First-principles data

r2SCAN+rVV10 gives ordered SnS$_{0.5}$Se$_{0.5}$ [#26] a volume of 26 Å³/atom.